According to r2SCAN meta-GGA, an O atom (bonded to 1 In and 2 Ga at 1.85 to 2.15 Å) in amorphous indium gallium oxide with an atomic In:Ga ratio of 1:2 (defect-free, quenched sample 3) (remark: such values missed their lab check; a learned potential made the glass) has a ¹⁷O quadrupole coupling C_Q (eQV_zz/h) of 6.18 MHz and an asymmetry η$_Q$ of the quadrupole coupling tensor of 0.34.
At the RPBE//r²SCAN+rVV10 level, the ligand transfer F* + AlCl(CH3)2 → Cl* + AlF(CH3)2, which hands Cl to a top Zr atom (originally bonded to 5 F and 3 O; already with 2 Cl in place of as many F) on fluorinated monoclinic ZrO2(-111), with 18.0 F per nm² (1.33 nm² cell) (remark: not checked against measurements; the ligand ends on another atom; the starting surface has a lower form; the surface is metastable, as it has a lower form) shows a ΔE from the most strongly bound state found to the isolated products of 0.08 eV.
According to r2SCAN meta-GGA, the recoil ejection of Hf from the surface of rearranged form of bare monoclinic HfO2(001), then modified (O replaced by 2 F: 2.8 per nm²) (kick along the outward normal to the Hf atom, which has 4 Hf-O and 2 Hf-F bonds to the surface and lies 1.21 Å below the highest atom, 1.06 nm² cell at 0 K) (remark: not checked against measurements) has an energy required to fully detach neutral Hf without re-optimisation of any atomic positions of 25.53 eV.
At the r2SCAN meta-GGA level, an O atom (bonded to 3 In and 1 Ga; 3.82 Å from the defect) at an O vacancy holding one H (charge +1; as H on metal; the missing O was bonded to 3 In; nearest metals In at 2.0 Å, In at 2.5 Å, In at 3.2 Å, In at 3.3 Å and Ga at 3.5 Å) in amorphous phase of In-Ga-Zn-O with 3:2:1 cation stoichiometry (remark: such values missed their lab check; a learned potential made the glass) shows a ¹⁷O quadrupole coupling C_Q (eQV_zz/h) of 3.10 MHz and an asymmetry η$_Q$ of the quadrupole coupling tensor of 0.55.
According to HSE06-D3(BJ)//r²SCAN+rVV10, the etch step (*O)2SiCl2 + Cl2(g) → (*O)SiCl3 + *OCl (Cl2 breaking the Si-O back bond; once the site has reacted with 1 HCl) on SiO$_2$ (amorphous, OH surface density 4.1/nm²) (at the Si that starts bonded to O at 1.60, O at 1.61, Cl at 2.03 and Cl at 2.04 Å, whose 1.61 Å bond breaks, 1.45 nm² cell) (remark: one patch of a glass that a learned potential made; one site of one small amorphous model; the surface is metastable, as it has a lower form) has a theoretical electronic band gap of the thin slab prior to the step, with surface states included of 7.42 eV, an E$_{HOMO}$ (slab, before reaction, vs. vacuum) of -8.92 eV and an E$_{LUMO}$ (slab, before reaction, vs. vacuum) of -1.50 eV.
At the HSE06 on r²SCAN geometries level, a Zn atom (bonded to 4 O at 1.93 to 2.09 Å) in amorphous Ga-Zn oxide (Ga:Zn = 1:5) (defect-free, quenched sample 4) (remark: such values missed their lab check; a learned potential made the glass) shows a ⁶⁷Zn quadrupole coupling constant (C_Q) of 27.5 MHz.
At the rev-vdW-DF2 level, the reaction Ir(CH2CHCHCH2)(Cp)* → Ir(CH2CHCHCH2)* + (Cp)* on Ir(111) precovered with 7.4 O per nm² (1.61 nm² cell) (remark: this method missed its lab check on clean surfaces' barriers; any barrier to entering the layer is left out; DFT didn't follow the whole path) shows a saddle-point energy with respect to the gaseous reactant of 0.10 eV.
At the r²SCAN ΔSCF on HSE06 geometries level, an O atom (bonded to 2 Si at 1.56 to 1.71 Å with an angle of 134°; 1.8 Å from the defect's centre; 5.9 Å into the amorphous SiO2 from the other interface) at an O vacancy (charge +2; 5.8 Å into the amorphous SiO2 from the interface) in a stack of o-Hf$_{0.5}$Zr$_{0.5}$O$_2$(100)/a-SiO$_2$ heterostructure (remark: atoms' shifts narrowly missed their lab check; one small model of the interface; the alloy is an ordered stand-in) shows a ΔBE (O 1s, same atom, with defect minus without) of 2.83 eV.
According to HSE06 hybrid DFT, the Ag$_\text{Zn}$–Li$_\text{Zn}$ center in zincite (zinc oxide) (charge 0, spin 1, about Cs symmetry, nucleus: Zn with 4 O at 1.92 to 2.01 Å, 3.34 Å from the atom with the most spin, mean of 2 alike) (remark: the isotropic part lacks core polarization) has an isotropic hyperfine coupling constant of ⁶⁷Zn of -4.92 MHz and a ⁶⁷Zn dipolar hyperfine coupling T (A∥ = a$_{iso}$ + 2T) of -0.57 MHz.
According to ωB97X-D3(BJ), the gas-phase protolysis W(OH)2Br3 + H2O → W(OH)3Br2 + HBr has a reacting W-Br bond length in reactant 1 of 2.43 angstrom, a Mayer bond order of the reacting W-Br bond in the first reactant of 1.08, a q(W) (Hirshfeld, reactant 1) of 0.59 e, a H–O interatomic distance for the bond undergoing reaction in the second reactant of 0.96 angstrom and a MBO(H–O) for the reacting bond in the second reactant of 1.00.
According to HSE06 hybrid DFT, a Hg$_\text{Si}$ center in zinc-blende Si$_{0.5}$Ge$_{0.5}$ [F$\bar{4}$3m] (an ordered alloy, charge +1, spin 3/2, about Td symmetry, nucleus: Ge with 4 Si at 2.40 Å, 6.08 Å from the atom with the most spin, mean of 12 alike) (remark: the ground state is unsure; probably depends on the cell's size; sensitive to the k-mesh; the isotropic part lacks core polarization) has a ⁷³Ge Fermi contact hyperfine interaction of -1.35 MHz and a b(⁷³Ge) (hyperfine tensor with A∥ = a + 2b) of -0.74 MHz.
According to r²SCAN+rVV10, iron cluster (n = 4) on a bare AlN(10$\bar{1}$0) substrate (lowest flat-lying form) (remark: the flat form isn't level) has a closest Fe···Fe contact within the cluster of 2.26 angstrom, a d$_{min}$ to surface N of 1.87 angstrom, an overall charge state of the cluster from Bader charge analysis of 0.61 e, a Σm_Hirshfeld over the cluster atoms (spin only) of 13.0 Bohr magnetons and an adhesion energy relative to the free cluster frozen in its supported geometry (positive = bound) of 8.09 eV.
At the r2SCAN meta-GGA level, a Ga atom (with a share of the trapped electrons; neighbours O at 1.83, 1.90 and 1.91 Å; nearest metal In at 2.64 Å; 1.48 Å from the defect) at an O vacancy (charge 0; the missing O was bonded to 1 In, 1 Ga and 1 Zn; nearest metals Ga at 1.5 Å, In at 1.8 Å, Zn at 2.5 Å, Ga at 3.3 Å and Ga at 3.5 Å) in amorphous phase of In-Ga-Zn-O with 1:4:1 cation stoichiometry (remark: such values missed their lab check; a learned potential made the glass) shows a ⁷¹Ga quadrupole coupling C_Q (eQV_zz/h) of -16.1 MHz and an asymmetry η$_Q$ of the quadrupole coupling tensor of 0.54.
According to RPBE on rescaled r²SCAN geometries, P at a vacancy trap site in Ti (titanium) [P6$_3$/mmc] (vacancies in equilibrium, under 1 bar of P2, if no compound forms) (remark: not checked against measurements; beyond the dilute limit, so only a formal value) has a log10 of the phosphorus solubility (atoms per host atom) at 100 °C of 25.5, a log10 of the phosphorus solubility (atoms per host atom) at 400 °C of 12.2 and a log10 of the phosphorus solubility (atoms per host atom) at 800 °C of 6.2.
At the PBEsol on r²SCAN+rVV10 geometries level, CaTiO$_3$ (perovskite, 8 f.u.) with Zn-for-Ti substitution (×1) and O vacancy (×1) (lowest arrangement found, stress-free, space group P1, pseudocubic axes a ≤ b ≤ c) (remark: not checked against measurements) shows an a-axis Born effective charge averaged over the Zn atoms of 2.98 e, an average Born dynamical charge of Zn along b of 1.56 e, a mean Z*$_{cc}$(Zn) of 3.02 e, an a-axis Born effective charge averaged over the O atoms of -2.93 e, an average Born dynamical charge of O along b of -2.83 e and a mean Z*$_{cc}$(O) of -2.92 e.
At the LAK on r²SCAN geometries level, manganese-doped R3m InGaZnO$_4$ with a dopant concentration of 1.4×10²¹ cm⁻³ (11.1% of the indium sites) (crystal with Ga and Zn in separate layers, periodic array of neutral dopants, at the undoped r2SCAN lattice, no spin-orbit coupling) (remark: not checked against measurements) shows a theoretical VBM-referenced mean energy of the in-gap impurity band (IB) for majority spin of 0.98 eV, a theoretical in-gap impurity band minimum above the VBM (majority spin) of 0.94 eV, a theoretical in-gap impurity band (IB) upper edge for majority spin (VBM = 0) of 1.03 eV, an occupied fraction of the impurity-derived majority-spin gap states of 100 %, a Mn site-projected character of the majority-spin impurity band (IB) within the bandgap of 54 % and a weight of the majority-spin in-gap impurity band on the neighbors of Mn of 36 %.